First-principles data

The reaction O-Mn(C5H5)* + H2O + H2O → O-Mn(OH)* + CpH + H2O (co-reactant's ligand exchange; following O-H* + MnCp2 → O-Mn(C5H5)* + CpH; the grafted Mn is bonded to one O and one OH of the surface) on α-cristobalite SiO$_2$(101) with 4.9 single Si-OH groups per nm² (in-plane supercell area 1.63 nm²) was studied in r2SCAN+rVV10 (remark: the reference surface isn't in its lowest form; the reference surface relaxed to a lower form), where its Bader atomic charge Q(Mn) of the reacting atom in the transition-state structure equals 1.47 e.